First-principles data

## TlAlPAs (P3m1)
SevenNet-0 (machine-learned potential) results
lowest optical phonon at the zone centre (negative if imaginary): 19.65 cm⁻¹

## dimagnesium silicate (Mg2SiO4) (P-3m1, No. 164), (10-10) biaxial strain, ε = -1.5%
PET-OMat-S+D3(BJ) (machine-learned potential) results
lowest optical phonon at the zone centre (negative if imaginary): 145.2 cm⁻¹

## cubic perovskite CaSnO3 (Pm-3m)
PET-OMat-S (machine-learned potential) results
lowest optical phonon at the zone centre (negative if imaginary): -137.5 cm⁻¹

## Fe2PtPdNi4 (Pmmm, No. 47)
PET-OMat-S (machine-learned potential) results
lowest optical phonon at the zone centre (negative if imaginary): 100.4 cm⁻¹

## InGa2N3 (I-4m2, No. 119), ε_[001] = +2%, uniaxial
PBEsol results
lowest optical phonon at the zone centre (negative if imaginary): 119.4 cm⁻¹

## ordered Si0.5Ge0.5 (R-3m, No. 166), (11-20) biaxial strain, ε = -1.5%
MACE-MPA-0 (machine-learned potential) results
lowest optical phonon at the zone centre (negative if imaginary): 81.81 cm⁻¹

## LaBi2O4Cl (P4/mmm)
PBEsol results
lowest optical phonon at the zone centre (negative if imaginary): 51.08 cm⁻¹

## wurtzite AlSb (P63mc), -1.5% uniaxial strain along [0001]
r2SCAN results
lowest optical phonon at the zone centre (negative if imaginary): 48.23 cm⁻¹